First-principles data

Q: What does HSE06 on r2SCAN geometries give for a Ga atom (neighbours O at 1.81, 1.81, 1.92 and 1.93 Å; nearest metal Zn at 2.85 Å; 3.94 Å from the defect) at an O vacancy (charge +1; the missing O was bonded to 2 Ga and 1 Zn; nearest metals Zn at 1.6 Å, Ga at 1.7 Å, Ga at 2.7 Å, Ga at 3.2 Å and Ga at 3.5 Å) in amorphous Ga-Zn oxide (Ga:Zn = 2:1) (remark: not checked against measurements; a learned potential made the glass; this method's Ga and In couplings were 30 to 70% too small in two measured radicals; the isotropic part lacks core polarization; this form is never the stable one in HSE06)?
A: The isotropic average Tr(A)/3 of the ⁶⁹Ga hyperfine tensor is -8.3 MHz, the gallium-69 principal hyperfine value of least magnitude is -7.9 MHz, the ⁶⁹Ga hyperfine coupling Ayy (intermediate-magnitude principal value) is -8.4 MHz and the ⁶⁹Ga HFC tensor principal value of greatest magnitude is -8.7 MHz.

Q: What does LAK on r2SCAN geometries give for a Ga atom (neighbours O at 1.79, 1.83, 1.91 and 1.91 Å; nearest metal Ga at 2.99 Å; 2.95 Å from the defect) at interstitial H (charge 0; as H on metal; nearest metals Zn at 1.9 Å, Ga at 2.2 Å, Ga at 2.8 Å, Ga at 2.9 Å and Ga at 3.0 Å) in amorphous Ga-Zn oxide (Ga:Zn = 5:1) (remark: a learned potential made the glass; the isotropic part lacks core polarization; this form is never the stable one in HSE06)?
A: The isotropic average Tr(A)/3 of the ⁶⁹Ga hyperfine tensor is -18.6 MHz, the gallium-69 principal hyperfine value of least magnitude is -17.8 MHz, the ⁶⁹Ga hyperfine coupling Ayy (intermediate-magnitude principal value) is -18.7 MHz and the ⁶⁹Ga HFC tensor principal value of greatest magnitude is -19.2 MHz.